Calculated properties

Within HSE06, Ag4SiSe4 [Cm] is found to have an electron effective mass of 0.23 mₑ.
Within rVV10, a 2D form of Bi2 Br1 I1 O2 [P4mm] (2 layers) is found to have an electron effective mass of 0.22 mₑ.